{"formula": "Mg8Zn2Ga", "sg": "No. 12", "xc": "r²SCAN", "mean Bader charge on magnesium atoms [e]": 1.33, "mean Bader charge on zinc atoms [e]": -3.61, "mean Bader charge on gallium atoms [e]": -3.41}